Simulation summary

La3Co2In4 (P3), neutral La_Co center (6-fold site), 27-atom supercell; PBEsol; average outward displacement of the defect's nearest neighbors: 0.382 Å; maximum host-atom displacement: 0.424 Å